With PBEsol, we obtain for the (11-20) surface of layered LiMoO2 (R-3m) (8.3 Å film) a density of electronic states g(E) within roughly 0.2 eV on either side of the Fermi level of 0.322 states/eV per atom. Calculations on a substitutional gallium impurity at the germanium site (site 2 of 2) in ScGe<sub>2</sub>SbTe<sub>5</sub> (#156) (1 of 8 replaced) with MACE-MPA-0 (machine-learned potential) (remark: doubtful: it includes the strain energy of another functional's geometry) yield a ΔE<sub>sub</sub> of -0.31 eV. With LDA, we obtain for ordered Hf<sub>0.5</sub>Zr<sub>0.5</sub>O<sub>2</sub> (110) (#88) (3.5 Å thick layer) a surface energy γ of 1.21 J/m2. Calculations on Mo<sub>4</sub>S<sub>4</sub>SeTe<sub>3</sub> (#156) with MS2 (remark: doubtful: it includes the strain energy of another functional's geometry) yield a formation enthalpy of -0.60 eV atom⁻¹. With PBE, we obtain for Ag<sub>6</sub>AlSn (#25) a density of electronic states g(E) within roughly 0.4 eV on either side of the Fermi level of 0.291 states/eV per atom. Calculations on ordered Mg<sub>0.75</sub>Zn<sub>0.25</sub>O (110) (#123) (6.4 Å thick layer) with HSE06 yield a calculated energy gap of 3.79 eV. When bulk HfO2 (monoclinic, P21/c) is measured, the band gap is 5.7 eV. With HSE06@PBE, we obtain for tetragonal HfO<sub>2</sub> (100) (16.0 Å thick layer) a calculated energy gap of 5.42 eV. Calculations on W<sub>3</sub>MoS<sub>6</sub>Se<sub>2</sub> (#8) with LDA yield a CBM effective mass of 0.56 m₀.